GGA-PBEsol predicts that rhombohedral Ga2Ti5N3 in R-3m has a density of 5.83 g/cm³, an energy above competing phases of 13 meV/atom and a states at Fermi level of 0.55 per eV per atom.
r²SCAN gives orthorhombic Ca2PtN2 in Immm a density of 6.73 g/cm³, an energy above competing phases of 150 meV/atom and a cohesive energy of 4.59 eV/atom.
DFT-LDA predicts that LaPdIn2 in Cmcm has a density of 8.84 g/cm³, an energy above competing phases of -4 meV/atom and a states at Fermi level of 0.85 per eV per atom.
r²SCAN predicts that rhombohedral Hf16Mo16C32O in R3m (no spin) has a density of 10.72 g/cm³, a cohesive energy of 7.22 eV/atom and a states at Fermi level of 0.022 per eV per atom.
r2SCAN+rVV10 gives monoclinic ZrFe2P12 in C2/c a density of 4.14 g/cm³, an energy above competing phases of 12 meV/atom and a cohesive energy of 4.36 eV/atom.
r²SCAN predicts that CdIn2SnN4 in I-42m has a density of 6.88 g/cm³, an energy above competing phases of 71 meV/atom, a cohesive energy of 3.52 eV/atom and a states at Fermi level of 0.00 per eV per atom.
r²SCAN gives tetragonal CuAl5 in P4/mmm a density of 3.65 g/cm³, an energy above competing phases of 50 meV/atom, a cohesive energy of 3.70 eV/atom and a states at Fermi level of 0.35 per eV per atom.
r2SCAN+U predicts that β-NaFeO2 has a density of 3.39 g/cm³ and an energy above competing phases of -52 meV/atom. When NaFeO2 (Pna21) is measured, the density is 3.36 g/cm³ (β, orthorhombic, calculated from X-ray cell).
r2SCAN+rVV10 gives cubic Na3SbSe4 a density of 4.12 g/cm³, an energy above competing phases of 0 meV/atom and a cohesive energy of 3.00 eV/atom.
r²SCAN gives rhombohedral YAuO2 in R-3m a density of 8.00 g/cm³, an energy above competing phases of 60 meV/atom and a cohesive energy of 5.75 eV/atom.
r²SCAN gives trigonal Ba6CuAg in P-31c a density of 3.83 g/cm³, a cohesive energy of 2.40 eV/atom and a states at Fermi level of 0.97 per eV per atom.
r2SCAN-L gives MoSi2-type OsAl2 a density of 9.77 g/cm³.
GGA-PBEsol predicts that hexagonal Nb5N6 in P63/mcm has a density of 7.60 g/cm³, an energy above competing phases of -41 meV/atom and a states at Fermi level of 0.41 per eV per atom.
r²SCAN predicts that rhombohedral Mg2GaSbO6 in R3 has a density of 5.30 g/cm³, an energy above competing phases of -1 meV/atom and a cohesive energy of 4.90 eV/atom.
r²SCAN gives tetragonal Ta2Pd3 in I4/mmm a density of 14.26 g/cm³, an energy above competing phases of 110 meV/atom, a cohesive energy of 5.96 eV/atom and a states at Fermi level of 0.59 per eV per atom.
r²SCAN predicts that OsSi7O16 in C2 has a density of 2.93 g/cm³ and a cohesive energy of 6.25 eV/atom.